Computed values

Cd5Hg2STe6 (Cm), (001)-plane biaxial strain: +1.2% | PET-MAD-S 1.6+D3(BJ) (machine-learned potential) | strain energy per atom: 1.373 meV per atom | average in-plane stress (tensile positive): 0.547 GPa
Ca2TeF2 (P-3m1), -1% biaxial strain in the (11-20) plane | DFT (PBEsol) | strain energy per atom: 1.319 meV per atom | average in-plane stress (tensile positive): -1.051 GPa
Ta-Co compound TaCo2 (Fd-3m), (001)-plane biaxial strain: -0.75% | EAM (force field) | strain energy per atom: 1.137 meV per atom | average in-plane stress (tensile positive): -1.881 GPa
V-Ni compound VNi5 (Cmmm), uniaxial strain ε = +3% along [001] | SevenNet-0 (machine-learned potential) | strain energy per atom: 3.811 meV per atom | uniaxial stress (tension positive): 3.840 GPa
Ag3Cl5 (silver chloride) (C2/m), uniaxial strain ε = +1% along [010] | PET-OMat-S (machine-learned potential) | strain energy per atom: 0.045 meV per atom | uniaxial stress (tension positive): 0.063 GPa
CSi4 (Imm2), (001)-plane biaxial strain: +4.5% | DFT (PBEsol) | strain energy per atom: 37.83 meV per atom | average in-plane stress (tensile positive): 8.440 GPa
Zn3CuS4 (zinc copper sulfide) (P-43m), uniaxial strain ε = +3% along [111] | SevenNet-0 (machine-learned potential) | strain energy per atom: 5.309 meV per atom | uniaxial stress (tension positive): 2.867 GPa
LiYbAg2Sb2 (lithium ytterbium silver antimonide) (P-3m1), (0001)-plane biaxial strain: +3% | SevenNet-l3i5 (machine-learned potential) | strain energy per atom: 10.74 meV per atom | average in-plane stress (tensile positive): 2.396 GPa
rock-salt NaCl (Fm-3m), +0.75% biaxial strain in the (110) plane | PET-OMAD-S (machine-learned potential) | strain energy per atom: 0.378 meV per atom | average in-plane stress (tensile positive): 0.363 GPa
Fe14AlSn (Cmmm), -1% biaxial strain in the (010) plane | r2SCAN meta-GGA (remark: doubtful) | strain energy per atom: 2.228 meV per atom | average in-plane stress (tensile positive): -3.180 GPa
Fe-Co-Mn compound Fe3CoMn2 (C2/m), (001)-plane biaxial strain: -0.8% | CHGNet 0.3.0 (machine-learned potential) | strain energy per atom: 0.969 meV per atom | average in-plane stress (tensile positive): -1.936 GPa
Zr6CrSb2 (zirconium chromium antimonide) (P-62m), uniaxial strain ε = -1% along [1-100] | PET-OMat-S (machine-learned potential) | strain energy per atom: 0.638 meV per atom | uniaxial stress (tension positive): -1.042 GPa